Computed values

With r²SCAN+rVV10, we obtain for a parallel bilayer of GeI2 in AbC CaB stacking (sites lettered from the bottom, anions in capitals) (remark: not checked against measurements) an E − E(AbC AbC) of 72.22 meV per unit cell and an interlayer distance between facing atomic planes of 4.127 Å.
Calculations on an O atom (neighbours Zn at 1.97 Å (which has 4 O), In at 2.06 Å (4 O), In at 2.10 Å (5 O); 2.43 Å from the defect) at an O vacancy holding one H (charge +1; as H on metal; the missing O was bonded to 2 In and 2 Zn; nearest metals Zn at 1.9 Å, In at 2.2 Å, In at 2.4 Å, Zn at 2.7 Å and Zn at 3.6 Å) in amorphous indium-zinc oxide (1:5 In:Zn) with HSE06 ΔSCF on r²SCAN geometries (remark: not checked against measurements; a learned potential made the glass; without the cell's charged background, about 0.2 eV higher per unit of positive charge) yield an O 1s XPS binding energy shift vs. the mean over O atoms in the defect-free film of 0.28 eV.
With PBEsol molecular dynamics, we obtain for one impact of a neutral 15 eV Ar atom on chlorinated monoclinic HfO2(-111), with 2.3 terminal Cl and 6.9 bridging Cl per nm² (incident along the normal, aimed at a point 0.1 Å from the highest Hf atom, on a line that passes 0.10 Å from Hf at the top and 1.27 Å from O 1.5 Å below the top, slab at 0 K) (remark: not checked against measurements; one trajectory, not a mean) an Ar projectile depth at deepest penetration (from the topmost host atom, positive downward) of -1.69 Å and a largest recoil energy over all atoms of the slab of 3.57 eV.
Calculations on the gas-phase dissociative electron attachment e⁻ + Ti(NHtBu)(OMe)3 → Ti(NHtBu)(OMe)2 + OCH3⁻ with r²SCAN-D4//ωB97X-D3(BJ) (remark: not checked against measurements) yield a thermodynamic energy threshold E$_{thr}$ at 0 K of 2.72 eV.
Calculations on TiCl$_{4}$* → TiCl$_{3}$* + Cl* on the Al-terminated Al$_{3}$Ti(110) surface with 5.7 C$_{2}$H$_{5}$/nm² preadsorbed (1.4 nm² surface supercell) with optB88-vdW//rev-vdW-DF2 (remark: the same calculation in rev-vdW-DF2 missed its lab check on clean surfaces' barriers; the program warned about an electronic state; the layer rearranges into a higher form than its reference, and a lower one may exist; only an estimate, as no saddle converged) yield an E$_{TS}$ − E$_{IS}$, with the adsorbed reactant as initial state of 1.32 eV and an apparent activation energy relative to the gas-phase reactant of 0.79 eV.
With optB88-vdW on rev-vdW-DF2 geometries, we obtain for an ordered monolayer of the alkyne C20H38 (R-C≡CH → RCC* + ½ H2, R = octadecyl) on bare Ni(111) substrate (molecules packed at 5.5 per nm², 2 to a cell) (remark: this kind of calculation missed its lab check; such changes were mostly too negative; noisy by about 0.05 eV) a work function shift ΔΦ on coating of -1.47 eV.
Calculations on Cd$_{Ga}$ in indium gallium zinc oxide (ZnInGaO$_{4}$) (space group No. 160) with HSE06 (remark: the carriers may be the host's own; a charge may not be stable; the host's gap may be too narrow; not checked against measurements) yield a trap level E$_{t}$ − E$_{v}$ (1+/0) of 0.32 eV and a trap depth E$_{c}$ − E$_{t}$ (1+/0) of 2.74 eV.
Calculations on a V$_{C}$-Al$_{Si}$ pair in 4H-silicon carbide (4H polytype, charge -2, Cs symmetry, local vibrational mode: the 3rd highest of 3, mostly of atoms other than the defect's Al, in a phonon gap) with HSE06 at r²SCAN's lattice (remark: its lab check passed, but had no case like this) yield a vibrational frequency in the harmonic approximation of 664 cm^-1.